Simulation summary

crystal & symmetry & theory & result \\
\hline
Cl$_6$Rb$_2$TiTl & Pmmn & r2SCAN+U+rVV10 & minimum titanium–chlorine bond distance d$_{min}$ 2.41 Å; minimum thallium–chlorine bond distance d$_{min}$ 3.04 Å; minimum rubidium–chlorine bond distance d$_{min}$ 3.29 Å \\
ScZr4In & Cmmm & r2SCAN meta-GGA & minimum scandium–indium bond distance d$_{min}$ 3.11 Å; shortest Zr–Zr bond length 3.11 Å \\
Al$_4$Ge$_2$Y$_3$ & C2/m & r2SCAN meta-GGA & plasma frequency 3.59 eV; root-mean-square Fermi velocity 6.07 ×10⁵ m/s; λ × ρ$_0$ 24.6 ×10⁻¹⁶ Ω m²; ħω_p,min 3.08 eV; ω$_p$,max 3.98 eV; product of resistivity and electron mean free path along the most favourable axis 21.4 ×10⁻¹⁶ Ω m² \\
Hf2FePdBi2 & I-42d & r2SCAN meta-GGA & elastic constant C$_{11}$ 209 GPa; elastic constant C$_{12}$ 89.7 GPa; elastic constant C$_{13}$ 84.6 GPa; elastic constant C$_{33}$ 219 GPa; elastic constant C$_{44}$ 53.9 GPa; elastic constant C$_{66}$ 47.3 GPa \\